{"formula": "an O vacancy near the interface of orthorhombic Hf0.5Zr0.5O2(100) on amorphous SiO2", "case": "0.3 Å into the orthorhombic Hf0.5Zr0.5O2 from interface 2, total charge 0, reaction: the O vacancy + H2 → 2 H on its cations", "xc": "RPBE + transition-state theory with a kT/h prefactor", "remark": "one path at one site in one model; may include a change elsewhere in the stack; not checked against measurements", "log10 of the zero-point-corrected forward rate per second (at 125 °C)": -6.9, "log10 of the zero-point-corrected forward rate per second (at 400 °C)": 1.4, "log10 of the zero-point-corrected reverse rate per second (at 125 °C)": -1.4, "log10 of the zero-point-corrected reverse rate per second (at 400 °C)": 4.7}
{"formula": "In dangling bond with two P and one O back bonds near the interface between Al₂O₃ and In-terminated InP(001)", "case": "0.5 Å into the InP from interface 1, the upper cation-terminated (001) face of InP against Al2O3, total charge 0, reaction: In• + HCl → In-Cl + H", "xc": "RPBE + transition-state theory with a kT/h prefactor", "remark": "one path at one site in one model; the released atom ends up bonded, not free; a higher saddle may be missing; not checked against measurements", "log10 of the zero-point-corrected forward rate per second (at 125 °C)": 7.7, "log10 of the zero-point-corrected forward rate per second (at 400 °C)": 10.1}
{"formula": "silicon dangling bond with two Si neighbors and one O neighbor, near the interface of an Al₂O₃/SiO₂ bilayer on Si(001)", "case": "0.5 Å into the Si from interface 1, the upper (001) face of Si against SiO2, total charge 0, reaction: Si• + H2 → Si-H + H", "xc": "HISS + transition-state theory with a kT/h prefactor", "remark": "one path at one site in one model; the released atom ends up bonded, not free; the same calculation in HSE06 missed its lab check", "log10 of the zero-point-corrected forward rate per second (at 125 °C)": 3.8, "log10 of the zero-point-corrected forward rate per second (at 400 °C)": 7.8, "log10 of the zero-point-corrected reverse rate per second (at 125 °C)": 5.5, "log10 of the zero-point-corrected reverse rate per second (at 400 °C)": 8.8}
{"formula": "gallium dangling bond back-bonded to three arsenic atoms near the interface of HfO₂ with the (110) surface of GaAs", "case": "1.0 Å into the GaAs from interface 2, the lower (110) face of GaAs against HfO2, total charge 0, reaction: Ga• + H2O → Ga-OH + H", "xc": "LC-ωPBE + transition-state theory with a kT/h prefactor", "remark": "one path at one site in one model; the dangling bond's spin starts on another atom; the released atom ends up bonded, not free; the reactants have a lower arrangement; not checked against measurements", "log10 of the zero-point-corrected forward rate per second (at 125 °C)": 8.3, "log10 of the zero-point-corrected forward rate per second (at 400 °C)": 10.4}
{"formula": "single nitrogen vacancy near the interface of fully strained Al₀.₅Ga₀.₅N on (0001)-oriented GaN", "case": "1.6 Å into the GaN from interface 1, the Ga face, (0001), of GaN against Al0.5Ga0.5N, total charge +2, reaction: H in the N vacancy → the vacancy + H on a nearby anion", "xc": "r²SCAN + transition-state theory with a kT/h prefactor", "remark": "one path at one site in one model; not checked against measurements", "log10 of the zero-point-corrected forward rate per second (at 125 °C)": -16.1, "log10 of the zero-point-corrected forward rate per second (at 400 °C)": -4.0, "log10 of the zero-point-corrected reverse rate per second (at 125 °C)": 3.5, "log10 of the zero-point-corrected reverse rate per second (at 400 °C)": 7.6}
{"formula": "a Si dangling bond (backed by two Si and one O) near the interface of HfSiO4 on Si(001)", "case": "0.7 Å into the Si from interface 1, the upper (001) face of Si against HfSiO4, total charge 0, reaction: Si-H → H in one of that atom's back bonds", "xc": "HISS + transition-state theory with a kT/h prefactor", "remark": "one path at one site in one model; the same calculation in HSE06 missed its lab check", "log10 of the zero-point-corrected forward rate per second (at 125 °C)": -15.1, "log10 of the zero-point-corrected forward rate per second (at 400 °C)": -3.4}
{"formula": "Ga DB backed by three N atoms near the interface of SiO₂ with the polar faces of GaN", "case": "0.7 Å into the GaN from interface 1, the Ga face, (0001), of GaN against SiO2, total charge 0, reaction: among the atoms of Ga-H + HF, a step that breaks Ga-H and F-H and forms Ga-F, Ga-H and H-H", "xc": "HISS + transition-state theory with a kT/h prefactor", "remark": "one path at one site in one model; a more direct path may be much lower; an end point may not be fully relaxed; the path dips below its start; r2SCAN's zero-point terms may not suit the hybrids; not checked against measurements", "log10 of the zero-point-corrected forward rate per second (at 125 °C)": 10.7, "log10 of the zero-point-corrected forward rate per second (at 400 °C)": 11.8}
{"formula": "ordinary Si–O bond near the interface between the SiO₂ film and Si₀.₇₅Ge₀.₂₅(001) strained to match Si", "case": "0.8 Å into the amorphous SiO2 from interface 1, total charge 0, reaction: among the atoms of Si-O + HCl, a step that breaks Cl-H and forms Si-Cl and O-H", "xc": "r²SCAN+rVV10 + transition-state theory with a kT/h prefactor", "remark": "one path at one site in one model; a more direct path may be much lower; not checked against measurements", "log10 of the zero-point-corrected forward rate per second (at 125 °C)": -4.7, "log10 of the zero-point-corrected forward rate per second (at 400 °C)": 2.7}
{"formula": "near-interfacial O vacancy in the Al₂O₃/GaAs(001) heterostructure (As-terminated substrate)", "case": "2.2 Å into the amorphous Al2O3 from interface 1, the upper As-terminated (001) face of GaAs against Al2O3, total charge +1, reaction: H in the O vacancy → the vacancy + H on a nearby anion", "xc": "HSE06 + transition-state theory with a kT/h prefactor", "remark": "one path at one site in one model; an end point may not be fully relaxed; more than one step, with one saddle converged; not checked against measurements", "log10 of the zero-point-corrected forward rate per second (at 125 °C)": -10.7, "log10 of the zero-point-corrected forward rate per second (at 400 °C)": -0.8, "log10 of the zero-point-corrected reverse rate per second (at 125 °C)": 9.8, "log10 of the zero-point-corrected reverse rate per second (at 400 °C)": 11.3}
{"formula": "near-interface trivalent silicon (two Si back bonds, one O back bond), SiO₂ on Si(001)", "case": "1.2 Å into the Si from interface 1, total charge 0, reaction: Si-Cl + H2O → Si-OH + HCl", "xc": "HSE06 + transition-state theory with a kT/h prefactor", "remark": "one path at one site in one model; an end point may not be fully relaxed; not checked against measurements", "log10 of the zero-point-corrected forward rate per second (at 125 °C)": -1.9, "log10 of the zero-point-corrected forward rate per second (at 400 °C)": 4.4}
{"formula": "near-interface trivalent silicon (two Si back bonds, one O back bond), HfO₂ on Si(001)", "case": "0.6 Å into the Si from interface 2, the lower (001) face of Si against HfO2, total charge -1, reaction: Si-H → H in one of that atom's back bonds", "xc": "HISS + transition-state theory with a kT/h prefactor", "remark": "one path at one site in one model; a carrier stays in the bands, so the reacting atoms have another charge; the same calculation in HSE06 missed its lab check", "log10 of the zero-point-corrected forward rate per second (at 125 °C)": -15.3, "log10 of the zero-point-corrected forward rate per second (at 400 °C)": -3.5}